Within HSE12s, Ga2AlAs3 (P3m1) is found to have a calculated smallest direct gap of 1.787 eV.

KRb2I3 (P-3m1, #164) was studied in DFT-HSE06, where its volume equals 49.6 Å³/atom.

Pb2PtNi (P-3m1, #164) was studied in HSEsol (remark: without LO-TO splitting), where its highest zone-center phonon frequency equals 220 cm-1.

Zn2Si (Fm-3m, #225) ((001) biaxial strain, ε∥ = +2%, ε⊥ = 0) was studied in DFT-r2SCAN, where its lowest optical phonon at the zone centre (negative if imaginary) equals 122.7 cm⁻¹.

Within r2SCAN+D3(BJ), Mo3WSSe7 (P3m1, #156) (at 4.5 gigapascals) is found to have a lattice constant a of 3.240 Å, a lattice constant c of 24.70 Å, a density of 7.815 g/cm³, a mean distance to the nearest neighbour of 2.489 Å, a shortest distance from S to its first shell of neighbours of 2.403 Å and a longest distance from S to its first shell of neighbours of 2.403 Å.

CrW3 (Cmmm, #65) was studied in DFT-r2SCAN (remark: without LO-TO splitting), where its highest zone-center phonon frequency equals 297 cm-1.

Within DFT-r2SCAN, SnZnTi2 (C2/m, #12) is found to have a calculated band gap of 0.00 eV.

Within DFT-PBEsol, C4VMo7 (P3m1) is found to have a volume of 12.1 Å³/atom.

Within DFT-PBEsol, Hf2CsN3 (P-3m1, #164) is found to have a volume of 14.9 Å³/atom.

Measurements on unstrained Ga2O3 (C2/m) find a band gap of 4.9 eV (bulk). Within DFT-HSE06, β-Ga2O3 (C2/m, #12) (uniaxially strained by +2% along [010], zero transverse strain) is found to have a calculated band gap of 4.01 eV.

Within MACE-MPA-0 (machine-learned potential), Bi2LaO4Br (P4/mmm, #123) (remark: without LO-TO splitting) is found to have a highest zone-center phonon frequency of 491 cm-1.

Within r2SCAN-L, In2WTi3 (P4/mmm, #123) is found to have a density of states within about 0.2 eV of the Fermi level of 0.636 states/eV per atom.

Within GLLB-SC, Cd3Mg3Se2Te4 (P3m1, #156) is found to have a hole mass (harmonic mean over directions) of 0.372 m_e.

Within DFT-r2SCAN, Al2ZrSr2BaO9 (P-3m1, #164) ((0001) plane strained biaxially by +0.5%) is found to have a density of states within about 0.4 eV of the Fermi level of 0.620 states/eV per atom, an energy relative to the unstrained cell of 0.613 meV/atom and a mean in-plane stress, positive in tension of 1.541 GPa.

CaInVF6 (P312) was studied in DFT-HSE06, where its calculated band gap equals 3.46 eV.

Measurements on BeS (F-43m) find a band gap of 5.5 eV. zinc-blende BeS (F-43m) was studied in HLE16, where its calculated band gap equals 4.62 eV.